crystal; symmetry; case; functional; remark; result; experimental value
GaAl2As3 (gallium aluminum arsenide); P3m1; (11-20) face, 8.0 Å film; PBE0@PBE; -; ionization energy 6.01 eV; -
ScInAlGaO6; R3; -; GGA-PBEsol; -; mean electron effective mass 0.33 m_e; -
ordered Sn0.25Si0.75; R3m; phosphorus dopant on a silicon site (P_Si) (next to 3 Si and 1 Sn), 1 in 21; MACE-MPA-0 (machine-learned potential); -; substitution energy 0.09 eV; -
SiO2; P6322; arsenic dopant on an oxygen site (As_O) (site 2 of 2), 1 in 24; PBE+D3(BJ); -; "net spin moment of the cell 1 μB; largest spin moment on one atom 0.389 μB"; -
rock salt MgSe(001); -; 5.4 Å film; GGA-PBE; -; ionization energy 5.71 eV; -
ordered In0.5Ga0.5Se0.5Te0.5; -; neutral selenium antisite on the tellurium site (Se_Te) in a sheet, 36-atom cell; BLYP; doubtful; electron affinity 4.21 eV; -
B20 NiSi(001); P213; 6.7 Å film; GGA-PBEsol; -; surface energy 1.12 J/m2; -
Ti3CN2(100); C2/m; 4.5 Å film; DFT-LDA; -; work function 4.08 eV; -
wurtzite-derived MgGeN2(100); -; 13.7 Å film; DFT-LDA; -; surface energy 1.94 J/m2; -
zinc blende ZnS; -; -; PBEsol+D3(BJ); -; bulk modulus 87 GPa; bulk modulus 76 GPa (cubic ZnS type, mean cation polyhedral modulus, equals crystal's by symmetry)
ordered Si0.5Ge0.1Sn0.4; R3m; -; PET-OMat-S (machine-learned potential); -; "shear modulus (Hill average) 36.36 GPa; Young's modulus (Hill average) 89.36 GPa; elastic constant C11 108.8 GPa; elastic constant C12 32.32 GPa; elastic constant C13 23.77 GPa; elastic constant C33 116.8 GPa"; -
cubic Sn2K2O3; -; indium dopant on a tin site (In_Sn), 1 in 8; GGA-PBEsol; doubtful; theoretical widest gap near the Fermi level 0.697 eV; -
1T-TiSe2; -; two-dimensional crystal, 2 layers; PBE+D3(BJ); -; density of states within about 0.2 eV of the Fermi level 0.283 states/eV per atom; -
Li-Pd-Ag-In compound LiPdAgIn; F-43m; (110) face, 9.0 Å film; GGA-PBEsol; -; "mean distance to the nearest neighbour 2.703 Å; distance between the film's outermost nuclei 7.019 Å; shortest distance between two atoms 2.674 Å"; -
LiTaO3 (lithium tantalum oxide); Cmcm; (010) face, 11.3 Å film; GGA-PBEsol; -; surface energy 3.14 J/m2; -
Ti-Mo compound TiMo; Cmmm; (100) face, 11.1 Å film; PBE+D2; doubtful; density of states at the Fermi level 1.321 states/eV per atom; -